First-principles data

r²SCAN+rVV10 predicts that a (100)-cut slab of B1-MgO (Fm-3m) with 8 cationic layers and vacuum on both sides (2×2 cell, with 2 × (O replaced by 2 F) on each face per 35 Å² cell) (remark: not checked against measurements) has a surface stress along the cell's 5.92 Å edge (positive if tensile) of -2.26 N/m, a surface stress perpendicular to the cell's 5.92 Å edge (positive if tensile) of 0.14 N/m and a magnitude of the shear surface stress along the cell's 5.92 Å edge of 0.00 N/m.